| formula | symmetry | method | specific surface energy [J m-2] |
|---|---|---|---|
| (110) stannite-type Cu2GeTe4Zn surface | - | r2SCAN | 0.41 |
| (010) CuNaSi surface | Pnma, No. 62 | r2SCAN | 0.67 |
| (0001) C2GaHf4In surface | P-6m2, No. 187 | r2SCAN | 1.84 |
| (001) B4MoW surface | Pmmn, No. 59 | r2SCAN | 3.08 |